Calculated properties

r2SCAN+rVV10 with HSE06 band edges run on vertical CaI2/GeSe heterostructure of monolayers (remark: this method failed a lab check: barrier for holes) finished: valence band step from CaI2 to GeSe = 2.13 eV
r2SCAN+rVV10 with HSE06 band edges run on vertical ZrS3/MgAl2S4 heterostructure of monolayers (remark: this method failed a lab check: barrier for holes) finished: valence band step from ZrS3 to MgAl2S4 = 0.698 eV
r2SCAN+rVV10 with HSE06 band edges run on vertical MgPSe3/BiOBr heterostructure of monolayers (remark: this method failed a lab check: barrier for holes) finished: valence band step from MgPSe3 to BiOBr = -1.36 eV
r2SCAN+rVV10 with HSE06 band edges run on vertical Sb2Te3/MoTeS heterostructure of monolayers (remark: this method failed a lab check: barrier for holes) finished: valence band step from Sb2Te3 to MoTeS = -0.967 eV
r2SCAN+rVV10 with HSE06 band edges run on vertical Cu2WS4/WS2 heterostructure of monolayers (remark: this method failed a lab check: barrier for holes) finished: valence band step from Cu2WS4 to WS2 = 0.495 eV
r2SCAN+rVV10 with HSE06 band edges run on vertical Mo0.75W0.25Se2/WSeS heterostructure of monolayers (remark: this method failed a lab check: barrier for holes) finished: valence band step from Mo0.75W0.25Se2 to WSeS = -0.357 eV
r2SCAN+rVV10 with HSE06 band edges run on vertical MoSTe/HfS2 heterostructure of monolayers (remark: unreliable, as it has next to no gap; this method failed a lab check: barrier for holes) finished: valence band step from MoSTe to HfS2 = -1.68 eV
r2SCAN+rVV10 with HSE06 band edges run on vertical Mo0.5W0.5S2/MoSe2 heterostructure of monolayers (remark: this method failed a lab check: barrier for holes) finished: valence band step from Mo0.5W0.5S2 to MoSe2 = 0.473 eV
r2SCAN+rVV10 with HSE06 band edges run on vertical MgI2/MoSi2N4 heterostructure of monolayers (remark: this method failed a lab check: barrier for holes) finished: valence band step from MgI2 to MoSi2N4 = 0.771 eV
r2SCAN+rVV10 with HSE06 band edges run on vertical CdBr2/WTeSe heterostructure of monolayers (remark: this method failed a lab check: barrier for holes) finished: valence band step from CdBr2 to WTeSe = 2.50 eV
r2SCAN+rVV10 with HSE06 band edges run on vertical PbBi2Te4/BiOI heterostructure of monolayers (remark: this method failed a lab check: barrier for holes) finished: valence band step from PbBi2Te4 to BiOI = -1.27 eV
r2SCAN+rVV10 with HSE06 band edges run on vertical BiOCl/ZrNBr heterostructure of monolayers (remark: this method failed a lab check: barrier for holes) finished: valence band step from BiOCl to ZrNBr = 1.20 eV
r2SCAN+rVV10 with HSE06 band edges run on vertical ZrSe3/WTeS heterostructure of monolayers (remark: this method failed a lab check: barrier for holes) finished: valence band step from ZrSe3 to WTeS = -0.258 eV
r2SCAN+rVV10 with HSE06 band edges run on vertical PtSSe/GaSe heterostructure of monolayers (remark: this method failed a lab check: barrier for holes) finished: valence band step from PtSSe to GaSe = -0.362 eV
r2SCAN+rVV10 with HSE06 band edges run on vertical MoSeTe/WTeS heterostructure of monolayers (remark: this method failed a lab check: barrier for holes) finished: valence band step from MoSeTe to WTeS = -0.950 eV
r2SCAN+rVV10 with HSE06 band edges run on vertical BN/SiH heterostructure of monolayers (remark: this method failed a lab check: barrier for holes) finished: valence band step from BN to SiH = 1.13 eV
r2SCAN+rVV10 with HSE06 band edges run on vertical Mo0.5W0.5Te2/In2Se3-tet heterostructure of monolayers (remark: this method failed a lab check: barrier for holes) finished: valence band step from Mo0.5W0.5Te2 to In2Se3-tet = -0.544 eV
r2SCAN+rVV10 with HSE06 band edges run on MgCl2 on SbI3 (remark: this method failed a lab check: barrier for holes) finished: valence band step from MgCl2 to SbI3 = 2.76 eV
r2SCAN+rVV10 with HSE06 band edges run on vertical MoS2/PbI2 heterostructure of monolayers (remark: this method failed a lab check: barrier for holes) finished: valence band step from MoS2 to PbI2 = -0.559 eV
r2SCAN+rVV10 with HSE06 band edges run on ZrSe3 on In2Se3-tet (remark: this method failed a lab check: barrier for holes) finished: valence band step from ZrSe3 to In2Se3-tet = 0.282 eV
r2SCAN+rVV10 with HSE06 band edges run on Bi2Te3 on SnS2 (remark: this method failed a lab check: barrier for holes) finished: valence band step from Bi2Te3 to SnS2 = -1.58 eV
r2SCAN+rVV10 with HSE06 band edges run on vertical Mo0.25W0.75S2/WTe2 heterostructure of monolayers (remark: this method failed a lab check: barrier for holes) finished: valence band step from Mo0.25W0.75S2 to WTe2 = 1.19 eV
r2SCAN+rVV10 with HSE06 band edges run on vertical SnO/WSTe heterostructure of monolayers (remark: this method failed a lab check: barrier for holes) finished: valence band step from SnO to WSTe = 1.46 eV
r2SCAN+rVV10 with HSE06 band edges run on vertical YOI/MoSTe heterostructure of monolayers (remark: this method failed a lab check: barrier for holes) finished: valence band step from YOI to MoSTe = 2.13 eV